First-principles data

AlN, Si_Al–Zr_Al pair, charge +1, spin 1/2, about C1 symmetry, nucleus: Al with 4 N at 1.86 to 1.89 Å, 3.14 Å from the atom with the most spin by r²SCAN on HSE06 geometries (remark: the isotropic part lacks core polarization) → isotropic ²⁷Al hyperfine coupling a 19.9 MHz, axial ²⁷Al hyperfine coupling b (A∥ = a + 2b) 1.60 MHz
alpha-Al2O3 (space group #167), Ca_Al–Zn_Al pair, charge -1, spin 1/2, about C1 symmetry, nucleus: Al with 6 O at 1.85 to 1.96 Å, 1.91 Å from the atom with the most spin by DD-PBE0 on HSE06 geometries (remark: the isotropic part lacks core polarization) → isotropic ²⁷Al hyperfine coupling a -10.1 MHz, axial ²⁷Al hyperfine coupling b (A∥ = a + 2b) 2.09 MHz